InTe (indium telluride) (No. 225), Al atom occupying an In lattice site (AlIn), site fraction 1/16 by r2SCAN → cell length a 6.212 Å, mean dopant-site bond length (CN = 6) 2.939 Å, relative change in volume per atom -0.763 %
cubic perovskite BaMoO<sub>3</sub>, K atom occupying a Ba lattice site (KBa), x_K = 12.5% by r2SCAN → cell length a 4.024 Å, mean dopant-site bond length (CN = 12) 2.849 Å, relative change in volume per atom -1.069 %